Computed values

We ran r2SCAN meta-GGA on In2ZnCu2S5 in Cm, monoclinic and found that its enthalpy of formation is -0.70 eV/atom. When Y5Lu11O24 in C2, monoclinic is calculated with r2SCAN meta-GGA, the enthalpy of formation is -3.86 eV/atom. When Cu3Ag3P2S8 in P1, triclinic is calculated with r2SCAN meta-GGA, the enthalpy of formation is -0.31 eV/atom. We ran r2SCAN meta-GGA on B4C in Cm, monoclinic and found that its enthalpy of formation is -0.13 eV/atom. As measured, B4C (R-3m) has a formation enthalpy of -71 kJ/mol (298 K).